* monoclinic SrGa2Se4 (strontium selenogallate) in Cc: r2SCAN+D3 average volume per atom 26.9 Å^3/atom